amorphous-phase Si4O5N2, reaction Si-N + HBr → Si-Br + H-N of one molecule with one Si-N bond, transition state (‡), representative 1.73 Å Si–N bond, Si with 2 O and 2 N, departing N with 3 Si at 123° and 125° to the bond by r2SCAN+rVV10 (remark: a learned potential made the glass; the attacked bond doesn't fully break) → internuclear distance r between the attacked silicon and the leaving nitrogen 1.88 angstrom, Si–Br distance (attacked atom to the molecule's Br) 2.81 angstrom, separation of the migrating hydrogen from the molecule-derived bromine 1.70 angstrom, distance d(N–H) between the leaving and transferred atoms 1.21 angstrom